First-principles data

Formula & Symmetry & System & Theory & Remark & Substitution energy [eV] \\
\hline
Ti2LiO4 & I41/amd & Na_Li, 1 in 4 & MS2 & doubtful: it includes the strain energy of another functional's geometry & 0.91 \\
Li6SbBi & R-3m & Sn_Bi, under -0.5% of biaxial strain in the (0001) plane ({111} on the underlying cubic axes), 1 in 4 & r²SCAN+rVV10 & doubtful: it includes the strain energy of another functional's geometry & 0.94 \\
MgHfB4 & Pmmm & Cd substituting for Mg, 1 in 4 & r²SCAN & - & 2.54 \\
MoTaS2Se2 & P-6m2 & Cl_S, under -3% of biaxial strain in the (0001) plane (on the ordered crystal's own axes), 1 in 8 & PET-OMat-S (machine-learned potential) & doubtful: it includes the strain energy of another functional's geometry & 0.57 \\